First-principles data

Q: What does GGA-PBEsol give for T′-Eu2CuO4?
A: The theoretical density is 8.112 g/cm³, the ⟨dNN⟩ is 2.133 Å, the lattice constant a is 3.866 Å, the c is 11.82 Å and the average of the 4 shortest interatomic distances from the Eu site is 2.283 Å.
When it is measured, a = 3.903, c = 11.904 Å (T', ceramic, sintered 1100 C, argon annealed 885 C).

Task: estimate the LDA result for CrCoSeTe (space group P3m1).
Answer: magnetic moment per atom 1.09 μ_B/atom

Q: What does PBE+D3(BJ) give for 2H-tungsten diselenide (space group P6_3/mmc) (+3% (0001) biaxial strain) (remark: doubtful)?
A: The static relative permittivity is 13.6.
As measured, unstrained WSe2 (P63/mmc) has a static permittivity of 9 (along c).

Q: What does GGA-PBE give for hcp silver (space group P6_3/mmc) (initially HCP)?
A: The density of states within about 0.2 eV of the Fermi energy is 0.279 states/eV per atom.

Task: estimate the PET-OMat-S+D3(BJ) (machine-learned potential) result for BiPSeTe2 (space group R3m).
Answer: ΔHf -0.06 eV atom⁻¹

Q: What does GLLB-SC give for PbZnSSe (space group R3m)?
A: The direction-averaged hole mass mh (harmonic mean) is 0.682 m₀.

Q: What does GGA-PBEsol give for Li3NbS4 (space group P-43m)?
A: The incompressibility is 11 GPa.

Task: estimate the GGA-PBEsol result for Cs4HfZrI12 (cesium hafnium zirconium iodide) (space group R-3m) (+1% (10-10) biaxial strain).
Answer: lattice constant a 8.140 Å, c 40.29 Å, theoretical density 4.968 g/cm³, ⟨dNN⟩ 3.112 Å, distance from iodine to the closest atom in its first coordination shell 2.827 Å and distance from I to its farthest first-shell neighbor 2.850 Å